DFT results

With vdW-DF-cx, we obtain for Ag2Nb5 [I4/mmm, #139] (+2.4% (110) biaxial strain) a computed electronic band gap of 0.00 eV. With CHGNet 0.3.0 (machine-learned potential), we obtain for PtPd4Mn [C2/m, #12] (+3% (001) biaxial strain) an energy relative to the unstrained structure of 13.50 meV atom⁻¹ and a half-trace of the in-plane stress tensor (compression negative) of 4.429 GPa.